Calculated properties

## CdNiTiTe4, sheet, +1% biaxial strain in its plane
GGA-PBE results
magnetic moment: 0.05 μB per atom

## Ni2Ge3 (space group P-3m1)
WC results
remark: doubtful: it relaxed to a cell whose proportions differ from the given one's by over 8%
volume: 14.5 Å³ per atom